Crystal & Symmetry & System & Method & Remark & Result \\
\hline
Nb2CN & P4/mmm & +0.75% shear strain between [110] and [001] & GGA-PBE & doubtful: the differences between the cells may be largely numerical noise or rounding & electronic density of states near the Fermi level (within about 0.2 eV) 0.447 states/eV per atom \\
YPdCd intermetallic & F-43m & - & GGA-PBEsol & doubtful & electronic density of states near the Fermi level (within about 0.2 eV) 0.582 states/eV per atom \\
Fe$_{2}$NiZn intermetallic & P4/mmm & - & r2SCAN meta-GGA & - & electronic density of states near the Fermi level (within about 0.2 eV) 0.438 states/eV per atom; mean carrier speed at the Fermi energy 5.189 10⁵ m/s; spin polarization near E$_{F}$ -40.88 %; largest atomic spin magnetic moment 2.775 μ_B \\
Zr2Nb3N5 & R-3m & at 1.5 GPa & DFT-LDA & doubtful & electronic density of states near the Fermi level (within about 0.2 eV) 0.457 states/eV per atom \\
In$_{4}$Te$_{3}$ (indium telluride) & R-3m & - & r²SCAN+rVV10+SOC & - & electronic density of states near the Fermi level (within about 0.2 eV) 0.441 states/eV per atom \\
AgCuNiBi intermetallic & F-43m & - & WC & - & electronic density of states near the Fermi level (within about 0.2 eV) 0.345 states/eV per atom; mean carrier speed at the Fermi energy 6.018 10⁵ m/s \\
ordered HfS$_{1.5}$Te$_{0.5}$ & P3m1 & - & PBE+D3(BJ) & - & electronic density of states near the Fermi level (within about 0.2 eV) 0.217 states/eV per atom \\
PdAu intermetallic & R-3m & +2.25% biaxial strain in the (10-10) plane, other dimensions held & r2SCAN meta-GGA & - & electronic density of states near the Fermi level (within about 0.2 eV) 0.585 states/eV per atom; mean carrier speed at the Fermi energy 5.452 10⁵ m/s \\